Calculations on the (110) surface of PbZrO3 [P21/c] (8.7 Å film) with MS-PBEl yield a theoretical smallest direct gap of 2.301 eV.

Calculations on Sc4C2SSe [P-6m2, No. 187] with HSE06 (remark: doubtful: it includes the strain energy of another functional's geometry) yield a ΔE_f of -1.46 eV/atom.